Calculated properties

formula  symmetry  method  result
Li2CuSbS4  I-42m, no. 121  hybrid DFT (HSE06)  calculated Eg^dir 1.98 eV; calculated Eg (with SOC) 1.91 eV; calculated direct gap Eg,dir with spin-orbit coupling included 1.98 eV
Cs2Y2PuS6  C2/m, no. 12  r2SCAN+rVV10  E above hull 8 meV/atom; atomisation energy per atom 5.03 eV per atom; calculated density 4.29 g cm⁻³; formation energy per atom including spin-orbit coupling -2.089 eV per atom
Ti3VFe4  P4/mmm  DFT (r2SCAN)  elastic constant C11 219 GPa; elastic constant C12 49.3 GPa; elastic constant C13 53.8 GPa; elastic constant C33 228 GPa; elastic constant C44 66.8 GPa; elastic constant C66 69.8 GPa
YRu2SiC  Cmcm, no. 63  DFT (r2SCAN)  shear modulus G 84.1 GPa; modulus of elasticity 221 GPa; ν 0.31; calculated density 7.36 g cm⁻³; K 193 GPa; AU 0.30
LaIr3Si2  Imma, no. 74  DFT (r2SCAN)  Fermi-level DOS including spin-orbit effects 0.22 per eV per atom; E_coh with spin-orbit coupling 6.40 eV per atom
Y2ScHfAs4  P2/m, no. 10  DFT (r2SCAN)  elastic constant C46 22.1 GPa
Si2PoSe3  Cm, no. 8  r2SCAN+rVV10  me* 0.58 m₀
CsCdVCl6  C2, no. 5  hybrid DFT (HSE06)  calculated Eg^dir 3.06 eV